DFT results

r2SCAN+rVV10 gives a-Si₄₇Te₂₇Se₂₆ (remark: a learned potential made the glass) an electronic dielectric constant of 7.61 and a static dielectric constant of 9.65.
r2SCAN+rVV10 predicts that a-Ge₁₃Sb₁₅Te₄₈Se₂₄ (remark: a learned potential made the glass) has an electronic dielectric constant of 13.2 and a static dielectric constant of 28.0.
r2SCAN+rVV10 predicts that a-Si₀.₆₂Al₀.₃₈O₀.₅₂₅N₀.₈₅₇ (remark: a learned potential made the glass) has an electronic dielectric constant of 3.55 and a static dielectric constant of 8.22.
r2SCAN+rVV10 gives amorphous 40.2In₂O₃·34.6Ga₂O₃·12.1Al₂O₃·13.1ZnO (remark: a learned potential made the glass) an electronic dielectric constant of 3.88 and a static dielectric constant of 13.6.